At the GW (G0W0@r²SCAN) level, GeMgO6Sc2 (R3) shows a calculated max. energy gap near E_F of 6.869 eV and a calculated E_LUMO − E_HOMO of 6.869 eV. According to r²SCAN, a neutral Si vacancy (site 2 of 2) in Cu2Si (P-62m) (27-atom cell, Si-rich) has an E_form of -0.38 eV. According to HSE, ordered Hf0.5Zr1.5Ni3 (Cm) has a DOS within ~0.4 eV of E_F of 0.702 states/eV per atom and an excess enthalpy over a mechanical mixture of Cmce Zr2Ni3 and Cmce Hf2Ni3 of -1.096 meV/atom. According to HSE, CdZn2O3 (I-4m2) has a V/N of 13.3 Å3/atom.